[GGA-PBE] dihafnium sulfide (P63/mmc, hexagonal) (remark: doubtful: it includes the strain energy of another functional's geometry): E_form = -1.02 eV atom⁻¹